Simulation summary

Cu3Au-type PbPd3 by PET-OMAD-S (machine-learned potential) (remark: without LO-TO splitting) => top optical phonon 179 cm-1
BiTlSe2 (I4/mcm, #140) by PET-OMAD-S (machine-learned potential) => volume 28.4 Å³/atom
Tl2MgY3 (P-3m1, #164) by PBEsol => density of states within about 0.4 eV of the Fermi level 0.657 states/eV per atom, shear modulus (Hill average) 29.48 GPa, Young's modulus (Hill average) 76.05 GPa, highest zone-centre vibration of the computed cell 238.8 cm⁻¹, energy of mixing from YTl and YMg in the Pm-3m structure -52.09 meV/atom, Poisson's ratio (Hill average) 0.290
halite (NaCl) by HSE06@PBE => calculated smallest direct gap 6.460 eV; vs experiment: band gap = 8.8 eV (single crystal, approximate, from Wannier-Mott exciton series limit)